First-principles data

When the 121Sb Mössbauer spectrum of ZrNi5Sb (P4/mmm) is calculated with r2SCAN meta-GGA, the Sb Mössbauer isomer shift with respect to InSb is 1.63 mm/s, the Sb quadrupole interaction eQV_zz is -0.47 mm/s, the EFG tensor eigenvalue Vzz for Sb is 1.07 ×10²¹ V/m² and the electric field gradient asymmetry η at the antimony nucleus is 0.00. We ran r2SCAN meta-GGA on the 121Sb Mössbauer spectrum of Ru4InSb12 (Im-3) and found that its Sb Mössbauer isomer shift with respect to InSb is -0.67 mm/s, its Sb quadrupole interaction eQV_zz is 8.85 mm/s, its EFG tensor eigenvalue Vzz for Sb is -20.2 ×10²¹ V/m² and its electric field gradient asymmetry η at the antimony nucleus is 0.46. We ran r2SCAN+rVV10 on the 121Sb Mössbauer spectrum of PdBiSb (P4/nmm) and found that its Sb Mössbauer isomer shift with respect to InSb is -2.55 mm/s, its Sb quadrupole interaction eQV_zz is 3.06 mm/s, its EFG tensor eigenvalue Vzz for Sb is -6.97 ×10²¹ V/m² and its electric field gradient asymmetry η at the antimony nucleus is 0.00. We ran r2SCAN meta-GGA on the 121Sb Mössbauer spectrum of Gd2FeSbO7 (Imma) and found that its Sb Mössbauer isomer shift with respect to InSb is 7.86 mm/s, its Sb quadrupole interaction eQV_zz is -5.68 mm/s, its EFG tensor eigenvalue Vzz for Sb is 13.0 ×10²¹ V/m² and its electric field gradient asymmetry η at the antimony nucleus is 0.35. We ran r2SCAN meta-GGA on 121Sb Mössbauer spectroscopy of hexagonal ZrTiSbAs (P63mc, No. 186) and found that its Sb Mössbauer isomer shift with respect to InSb is 1.22 mm/s, its Sb quadrupole interaction eQV_zz is 2.13 mm/s, its EFG tensor eigenvalue Vzz for Sb is -4.85 ×10²¹ V/m² and its electric field gradient asymmetry η at the antimony nucleus is 0.00. We ran r2SCAN+rVV10 on 121Sb Mössbauer spectroscopy of tetragonal Cs2SbBr5 (I4mm, No. 107) and found that its Sb Mössbauer isomer shift with respect to InSb is -6.95 mm/s, its Sb quadrupole interaction eQV_zz is 6.13 mm/s, its EFG tensor eigenvalue Vzz for Sb is -14.0 ×10²¹ V/m² and its electric field gradient asymmetry η at the antimony nucleus is 0.00. We ran r2SCAN meta-GGA on 121Sb Mössbauer spectroscopy of hexagonal SrRh6Sn3Sb (P-6m2, No. 187) and found that its Sb Mössbauer isomer shift with respect to InSb is 3.13 mm/s, its Sb quadrupole interaction eQV_zz is -0.84 mm/s, its EFG tensor eigenvalue Vzz for Sb is 1.92 ×10²¹ V/m² and its electric field gradient asymmetry η at the antimony nucleus is 0.00. We ran r2SCAN meta-GGA on 121Sb Mössbauer spectroscopy of cubic La12Fe6Sb (Im-3, No. 204) and found that its Sb Mössbauer isomer shift with respect to InSb is 1.07 mm/s, its Sb quadrupole interaction eQV_zz is -0.79 mm/s, its EFG tensor eigenvalue Vzz for Sb is 1.79 ×10²¹ V/m² and its electric field gradient asymmetry η at the antimony nucleus is 0.73. We ran r2SCAN meta-GGA on the 121Sb Mössbauer spectrum of Rh2Pt4Sb (C2/m) and found that its Sb Mössbauer isomer shift with respect to InSb is 2.87 mm/s, its Sb quadrupole interaction eQV_zz is -4.15 mm/s, its EFG tensor eigenvalue Vzz for Sb is 9.47 ×10²¹ V/m² and its electric field gradient asymmetry η at the antimony nucleus is 0.73. When 121Sb Mössbauer spectroscopy of trigonal Ba3YSb2O9 (P-3m1, No. 164) is calculated with r2SCAN meta-GGA, the Sb Mössbauer isomer shift with respect to InSb is 2.87 mm/s, the Sb quadrupole interaction eQV_zz is 2.44 mm/s, the EFG tensor eigenvalue Vzz for Sb is -5.56 ×10²¹ V/m² and the electric field gradient asymmetry η at the antimony nucleus is 0.00. When 121Sb Mössbauer spectroscopy of trigonal CaMnSbO6 (P-31c, No. 163) is calculated with r2SCAN meta-GGA, the Sb Mössbauer isomer shift with respect to InSb is 7.73 mm/s, the Sb quadrupole interaction eQV_zz is -2.19 mm/s, the EFG tensor eigenvalue Vzz for Sb is 5.00 ×10²¹ V/m² and the electric field gradient asymmetry η at the antimony nucleus is 0.00. We ran r2SCAN+rVV10 on 121Sb Mössbauer spectroscopy of monoclinic Ba2Rh2Sb (C2/c, No. 15) and found that its Sb Mössbauer isomer shift with respect to InSb is 1.49 mm/s, its Sb quadrupole interaction eQV_zz is 0.86 mm/s, its EFG tensor eigenvalue Vzz for Sb is -1.97 ×10²¹ V/m² and its electric field gradient asymmetry η at the antimony nucleus is 0.60. When the 121Sb Mössbauer spectrum of Ni6Cu5Sb (P2/m) is calculated with r2SCAN meta-GGA, the Sb Mössbauer isomer shift with respect to InSb is 3.06 mm/s, the Sb quadrupole interaction eQV_zz is 2.35 mm/s, the EFG tensor eigenvalue Vzz for Sb is -5.37 ×10²¹ V/m² and the electric field gradient asymmetry η at the antimony nucleus is 0.15. We ran r2SCAN+rVV10 on 121Sb Mössbauer spectroscopy of orthorhombic Cs2KScSb2 (Ibam, No. 72) and found that its Sb Mössbauer isomer shift with respect to InSb is 1.17 mm/s, its Sb quadrupole interaction eQV_zz is -2.46 mm/s, its EFG tensor eigenvalue Vzz for Sb is 5.62 ×10²¹ V/m² and its electric field gradient asymmetry η at the antimony nucleus is 0.33. We ran r2SCAN meta-GGA on the 121Sb Mössbauer spectrum of LiLaSbH (P4/nmm) and found that its Sb Mössbauer isomer shift with respect to InSb is 1.52 mm/s, its Sb quadrupole interaction eQV_zz is -2.54 mm/s, its EFG tensor eigenvalue Vzz for Sb is 5.79 ×10²¹ V/m² and its electric field gradient asymmetry η at the antimony nucleus is 0.00. We ran r2SCAN+rVV10 on 121Sb Mössbauer spectroscopy of rhombohedral La8SnSb3Te4 (R-3m, No. 166) and found that its Sb Mössbauer isomer shift with respect to InSb is 1.19 mm/s, its Sb quadrupole interaction eQV_zz is -0.81 mm/s, its EFG tensor eigenvalue Vzz for Sb is 1.85 ×10²¹ V/m² and its electric field gradient asymmetry η at the antimony nucleus is 0.60. When the 121Sb Mössbauer spectrum of Y5Ru2Sb (I4/mcm) is calculated with r2SCAN meta-GGA, the Sb Mössbauer isomer shift with respect to InSb is 1.43 mm/s, the Sb quadrupole interaction eQV_zz is 0.11 mm/s, the EFG tensor eigenvalue Vzz for Sb is -0.25 ×10²¹ V/m² and the electric field gradient asymmetry η at the antimony nucleus is 0.00. We ran r2SCAN meta-GGA on the 121Sb Mössbauer spectrum of Ti5Ru6Sb (Immm) and found that its Sb Mössbauer isomer shift with respect to InSb is 3.79 mm/s, its Sb quadrupole interaction eQV_zz is -0.90 mm/s, its EFG tensor eigenvalue Vzz for Sb is 2.06 ×10²¹ V/m² and its electric field gradient asymmetry η at the antimony nucleus is 0.77. We ran r2SCAN meta-GGA on 121Sb Mössbauer spectroscopy of trigonal Ag5MgSbO6 (P-31c, No. 163) and found that its Sb Mössbauer isomer shift with respect to InSb is 7.19 mm/s, its Sb quadrupole interaction eQV_zz is -0.20 mm/s, its EFG tensor eigenvalue Vzz for Sb is 0.45 ×10²¹ V/m² and its electric field gradient asymmetry η at the antimony nucleus is 0.00. We ran r2SCAN meta-GGA on 121Sb Mössbauer spectroscopy of orthorhombic VSnSb (Fddd, No. 70) and found that its Sb Mössbauer isomer shift with respect to InSb is -0.54 mm/s, its Sb quadrupole interaction eQV_zz is 10.04 mm/s, its EFG tensor eigenvalue Vzz for Sb is -22.9 ×10²¹ V/m² and its electric field gradient asymmetry η at the antimony nucleus is 0.38. We ran r2SCAN+rVV10 on the 121Sb Mössbauer spectrum of Y5Al2Sb2 (Cmce) and found that its Sb Mössbauer isomer shift with respect to InSb is 1.50 mm/s, its Sb quadrupole interaction eQV_zz is -0.72 mm/s, its EFG tensor eigenvalue Vzz for Sb is 1.65 ×10²¹ V/m² and its electric field gradient asymmetry η at the antimony nucleus is 0.29. We ran r2SCAN+rVV10 on the 121Sb Mössbauer spectrum of SbF3 (C2/m) and found that its Sb Mössbauer isomer shift with respect to InSb is -7.02 mm/s, its Sb quadrupole interaction eQV_zz is 16.47 mm/s, its EFG tensor eigenvalue Vzz for Sb is -37.6 ×10²¹ V/m² and its electric field gradient asymmetry η at the antimony nucleus is 0.03. When 121Sb Mössbauer spectroscopy of cubic Y12Ni6Sb (Im-3, No. 204) is calculated with r2SCAN meta-GGA, the Sb Mössbauer isomer shift with respect to InSb is 1.56 mm/s and the Sb quadrupole interaction eQV_zz is 0.00 mm/s. We ran r2SCAN+rVV10 on 121Sb Mössbauer spectroscopy of tetragonal Zn2SbBr (I-42d, No. 122) and found that its Sb Mössbauer isomer shift with respect to InSb is 1.52 mm/s, its Sb quadrupole interaction eQV_zz is 0.44 mm/s, its EFG tensor eigenvalue Vzz for Sb is -1.01 ×10²¹ V/m² and its electric field gradient asymmetry η at the antimony nucleus is 0.00.